Within r2SCAN on HSE06 geometries, an Al–Al defect pair (Al$_{Hf}$–Al$_{Hf}$) in hafnium dioxide (HfO$_{2}$) (Pca2$_{1}$, #29) (charge -1, spin 1/2, about C1 symmetry, nucleus: Hf with 7 O at 2.05 to 2.31 Å, 3.56 Å from the atom with the most spin) (remark: this charge is never the stable one; the electron may be partly the host's own) is found to have a N↑ − N↓ in the atom's Voronoi cell of 0.001 electrons. A S substitutional on C neighboring a vanadium substitutional on Si in 4H-silicon carbide (4H polytype, charge +1, spin 1, on the quasi-cubic site of C and the quasi-cubic site of Si, about C3v symmetry, nucleus: C with 3 Si at 1.84 to 1.85 Å and 1 V at 1.98 Å, 1.98 Å from the atom with the most spin, mean of 3 alike) was studied in r2SCAN on HSE06 geometries, where its N↑ − N↓ in the atom's Voronoi cell equals 0.004 electrons. A Bi–Si defect pair (Bi$_{Si}$–Si$_{i}$) in diamond cubic silicon (Fd$\bar{3}$m, #227) (charge 0, spin 1/2, about Cs symmetry, nucleus: Si with 4 Si at 2.32 to 2.37 Å, 5.11 Å from the atom with the most spin, mean of 2 alike) was studied in DD-PBE0 on HSE06 geometries, where its N↑ − N↓ in the atom's Voronoi cell equals 0.025 electrons.